Computed values

r2SCAN+rVV10 predicts that the reaction P-O + H2O → P-OH + H-O of one molecule with one P-O bond in phosphorus-doped oxide (PSG) with 1 P per 8 Si (Si<sub>32</sub>P<sub>4</sub>O<sub>74</sub> cell) (transition state of attack on P bonded to 4 O at one representative 1.54 Å bond, leaving O bonded to 1 P and 1 Si, 157° bond angle at that O) (remark: the glass is a bond-switching model; the highest of 2 saddles; the H passes by way of another atom; a higher saddle may lie on the way) has a Bader charge of the attacked P of 3.74 e, a Bader charge of the leaving O of -1.48 e, a Bader charge of the molecule's O of -1.40 e and a Bader charge of the transferred H of 0.64 e.
r2SCAN+rVV10 gives the reaction P-O + H2O → P-OH + H-O of one molecule with one P-O bond in borophosphosilicate glass with three B and two P to 14 Si (modelled as Si28B6P4O75) (at one 1.57 Å bond picked as typical, with the attacked P bonded to 4 O, and the leaving O to 1 P and 1 Si at an angle of 127° to the bond, in the product) (remark: the glass is a bond-switching model) a Bader charge of the attacked P of 3.77 e, a Bader charge of the leaving O of -1.50 e, a Bader charge of the molecule's O of -1.44 e and a Bader charge of the transferred H of 0.67 e.